Simulation summary

crystal	space group	system	method	remark	result
tetragonal Zr₂TiSn	P4/mmm	-	PBEsol	-	volume 20 Å³/atom
K2NiF4-type Rb₂MgF₄	-	+2% uniaxial strain along [100]	DD-PBE0	doubtful: the differences between the cells may be largely numerical noise or rounding	calculated band gap 11.9 eV
Sr4GeSn	R-3m	-	LDA	-	volume 37 Å³/atom
hexagonal YCu₂Al₃	P6/mmm	-	AM05	-	lowest optical phonon at the zone centre (negative if imaginary) 122.0 cm⁻¹
monoclinic BaSO₃	P2₁/m	-	r2SCAN	-	mean distance from the S site to its 3 nearest neighbours 1.535 Å
MgZr2Al	P4/mmm	-	r2SCAN	-	lattice constant a 3.014 Å; lattice constant c 9.179 Å; density 4.654 g/cm³; mean distance to the nearest neighbour 2.955 Å
trigonal Ge₃SeTe₂	P3m1	+1.2% biaxial strain in the (0001) plane	PBEsol	-	volume 25 Å³/atom
cubic RuPd₃	Pm-3m	-	r2SCAN	-	phonon-limited resistivity at 300 K 8 μΩ cm
monoclinic MgSiO₃	C2/m	-	PBEsol	-	mean electron effective mass 0.42 m_e
tetragonal HfNb₂Al	P4/mmm	-	PBEsol	-	calculated band gap 0.0 eV
cubic ordered NaBa₀.₂₅Sr₀.₇₅As	P-43m	-	r2SCAN	-	highest zone-centre vibration of the computed cell 186.2 cm⁻¹; energy of mixing from NaSrAs and NaBaAs in the F-43m structure 4.704 meV/atom
orthorhombic YPb₂	Cmcm	+0.75% biaxial strain in the (100) plane	LDA	-	density of states within about 0.2 eV of the Fermi level 0.488 states/eV per atom
CsAuF6	R-3	-3% biaxial strain in the (10-10) plane, other dimensions held	r2SCAN	-	mean distance to the nearest neighbour 2.048 Å; shortest distance from F to its first shell of neighbours 1.909 Å; longest distance from F to its first shell of neighbours 1.910 Å
hexagonal WPtCu	P-6m2	-	HSE06	-	elastic constant C13 115.5 GPa; elastic constant C33 657.9 GPa; elastic constant C44 68.35 GPa; Poisson's ratio (Hill average) 0.317; longitudinal speed of sound in a polycrystal 4.960 km/s; transverse speed of sound in a polycrystal 2.570 km/s
rhombohedral CSi₃Ge₄	R3m	-	PBEsol	-	formation energy 0.3 eV/atom
monoclinic ordered Mg₀.₂₅Hg₀.₇₅Te₀.₂₅Se₀.₇₅	Cm	-	TASK	-	mean electron effective mass 0.10 m_e
orthorhombic Ca₂Mg₃InZn₄	C222	-	LDA	-	volume 21 Å³/atom
Co2LiSn	Fm-3m	-	r2SCAN	-	volume 13 Å³/atom
trigonal Hf₂TaSe₃Te₃	P3m1	-3% biaxial strain in the (0001) plane	r²SCAN+D3(BJ)	without LO-TO splitting	highest zone-center phonon frequency 244 cm-1
W2Mo2SiGe7	I4mm	-	r2SCAN	-	density of states within about 0.4 eV of the Fermi level 0.198 states/eV per atom; highest zone-centre vibration of the computed cell 346.2 cm⁻¹; energy of mixing from WMoGe4 and WMoSi4 in the P4/mmm structure 13.29 meV/atom
orthorhombic TiNbTaC₃	Imm2	-	PBEsol	-	formation energy -0.8 eV/atom
tetragonal NiAg₂In	I4/mmm	-	PBEsol	without LO-TO splitting	highest zone-center phonon frequency 181 cm-1
TiZrTa2N4	Pmm2	-	r²SCAN+rVV10	-	volume 11 Å³/atom
trigonal BaAlSnH	P3m1	-	PBEsol	-	bulk modulus 43 GPa